Compound  Space group  Theory  Formation energy [eV/atom]
Ho2Co7B3  P6/mmm, hexagonal  r2SCAN  -0.35
Sr12MgAu5  Immm  r2SCAN  -0.46